Calculated properties

[PBE] FeB-type titanium monosilicide (Pnma, no. 62) (remark: doubtful: it includes the strain energy of another functional's geometry): formation energy = -0.76 eV per atom; vs lab value: formation enthalpy -164.6 kJ/mol (298 K)
[PBE+D3(BJ)] ZrTiSe4 (P2/m, no. 10): formation energy = -1.21 eV per atom
[PBE] Al5P3Sb2 (I-4m2, no. 119) (remark: doubtful: it includes the strain energy of another functional's geometry): formation energy = -0.41 eV per atom
[PBE] Y2CH2 (P-3m1) (remark: doubtful: it includes the strain energy of another functional's geometry): formation energy = -0.57 eV per atom
[PBEsol] W2MoSi5Ge (C2): formation energy = -0.36 eV per atom
[SevenNet-l3i5 (machine-learned potential)] hexagonal La2O3 (P-3m1): formation energy = -3.44 eV per atom; vs lab value: formation enthalpy -430.5 kcal/mol (298 K)
[LDA] dinickel germanide (Ni2Ge) (Pnma, no. 62) (remark: doubtful: it includes the strain energy of another functional's geometry): formation energy = -0.32 eV per atom; vs lab value: formation enthalpy -110.1 kJ/mol
[rSCAN] In3Ga2P3SbAs (Pm, no. 6) (remark: doubtful: it includes the strain energy of another functional's geometry): formation energy = -0.31 eV per atom
[PBEsol] In2Ga2AlAs3P2 (Cm): formation energy = -0.30 eV per atom
[PBE] NbVO5 (Pmn21): formation energy = -2.46 eV per atom
[PBE] Sc3Al2N5 (Immm, no. 71): formation energy = -1.51 eV per atom
[r2SCAN] Ta2W2CN3 (P3m1, no. 156) (remark: doubtful: it includes the strain energy of another functional's geometry): formation energy = -0.71 eV per atom
[PBEsol] TiNbO4 (Pmn21, no. 31): formation energy = -2.91 eV per atom
[MACE-MPA-0 (machine-learned potential)] Co3Ni2Si10 (C2/m, no. 12): formation energy = -0.46 eV per atom
[MACE-MPA-0 (machine-learned potential)] Ba4HfZrPb2O12 (I4/mmm, no. 139): formation energy = -2.64 eV per atom
[LDA] Sn3PbSi4C5Ge3 (Pm, no. 6) (remark: doubtful: it includes the strain energy of another functional's geometry): formation energy = 0.58 eV per atom
[PET-OMat-S+D3(BJ) (machine-learned potential)] W2SSe3 (P2/m), sheet, 1 layer: formation energy = -0.55 eV per atom
[PBEsol] GaAlSb2 (R3m, no. 160): formation energy = -0.11 eV per atom
[LAK] Ca2Ir3O8 (R-3m, no. 166) (remark: doubtful: it includes the strain energy of another functional's geometry): formation energy = -1.70 eV per atom
[PBE] PdNiSi2 (P4mm, no. 99) (remark: doubtful: it includes the strain energy of another functional's geometry): formation energy = -0.40 eV per atom
[PBE+D3(BJ)] Ga8Te2SeS5 (P3m1, no. 156): formation energy = -0.55 eV per atom
[PBEsol] YSc2GaAlN5 (Cm, no. 8): formation energy = -1.40 eV per atom
[PBE] PtPdCo2SiGe3 (Pm, no. 6): formation energy = -0.40 eV per atom
[PET-MAD-S 1.6 (machine-learned potential)] Si3Ge3N8 (R-3m, no. 166): formation energy = -0.55 eV per atom
[r2SCAN] TiP-type hafnium phosphide: formation energy = -1.44 eV per atom
[AM05] marcasite iron ditelluride (remark: doubtful: it includes the strain energy of another functional's geometry): formation energy = -0.19 eV per atom; vs lab value: formation enthalpy -17.3 kcal/mol, or -0.25 eV/atom (ε, 298 K)
[PET-OMat-S (machine-learned potential)] TiW2 (C2/m): formation energy = -0.06 eV per atom
[PBE] ε-tantalum nitride (P-62m, no. 189) (remark: doubtful: it includes the strain energy of another functional's geometry): formation energy = -1.17 eV per atom; vs lab value: TaN (phase not stated): formation enthalpy -252.4 kJ/mol (298 K)
[PET-OMat-S+D3(BJ) (machine-learned potential)] Cd3ZnSe2S2 (Pmm2, no. 25): formation energy = -0.64 eV per atom
[PBEsol] MgZn3O4 (Amm2, no. 38): formation energy = -1.79 eV per atom
[r2SCAN] SnTiO4 (P312, no. 149): formation energy = -2.31 eV per atom
[PBEsol] HfZr3C4 (Cmmm, no. 65) (remark: doubtful: it includes the strain energy of another functional's geometry): formation energy = -0.95 eV per atom